crystal & symmetry & method & magnetization M [μ_B/atom] \\
\hline
TeSeO4 & #46 & DFT-HSE06 & 0.00 \\
Ba2BiTaO6 & #12 & DFT-r2SCAN & 0.00 \\